Computed values

According to r2SCAN meta-GGA, a (110)-oriented surface of Zr-Fe-Al compound ZrFe4Al in F-43m, #216 has a specific surface energy of 2.18 J/m^2.

According to r2SCAN meta-GGA, the (101) surface of Ta4NiAl in P4/nbm (no spin) has a specific surface energy of 2.81 J/m^2.

According to r²SCAN+rVV10, a (230)-oriented surface of CdZn3Se4 (cadmium zinc selenide) in Pmn21, #31 has a specific surface energy of 0.48 J/m^2.

According to r2SCAN meta-GGA, a (211)-oriented surface of Li2BaSrH6 (lithium barium strontium hydride) in Fm-3m, #225 has a specific surface energy of 0.69 J/m^2.

According to r2SCAN meta-GGA, the (31-2) surface of Nb5Mo in C2/m has a specific surface energy of 2.54 J/m^2.

According to r2SCAN meta-GGA, a (100)-oriented surface of BaWN3 (barium tungsten nitride) in P21/c, #14 (remark: may be polar) has a specific surface energy of 0.62 J/m^2.

According to r²SCAN+rVV10, a (20-5)-oriented surface of KAg3Te2 (potassium silver telluride) in C2/m, #12 (remark: perhaps lowered by a distortion) has a specific surface energy of 0.41 J/m^2.

At the r²SCAN+rVV10 level, a (110)-oriented surface of Hf-Zr-Os compound HfZrOs2 in Fm-3m, #225 shows a specific surface energy of 2.99 J/m^2.